grain boundary diffusion of Zn along the Σ5 (210)[001] symmetric tilt grain boundary in fcc Rh by PBEsol (remark: the same calculation in r2SCAN missed its lab check) → total activation energy for diffusion along [001] 1.89 eV, total activation energy for diffusion along [1-20] 2.40 eV, minimum activation energy over directions, referenced to bulk diffusion -1.93 eV, difference between grain-boundary and bulk activation energies plus segregation energy (lowest-barrier direction) -2.25 eV
Al diffusion along the (10-12)[1-210] symmetric tilt grain boundary in hcp Ru by PBEsol (remark: the same calculation in r2SCAN missed its lab check) → total activation energy for diffusion along [1-210] 3.78 eV, total activation energy for diffusion along [10-1-1] 4.20 eV
C transport along the Σ5 (001) twist grain boundary in fcc Cu by PBEsol (remark: the same calculation in r2SCAN missed its lab check) → total activation energy for diffusion along [310] 0.75 eV